Simulation summary

According to a learned potential, at 300 K with vibrations, on a structure that the potential relaxed and DFT didn't, Mg3O6W (Pc, #7) has a mean atomic volume at T = 300 K from a machine-learned force field with lattice vibrations of 10.23 Å³ per atom.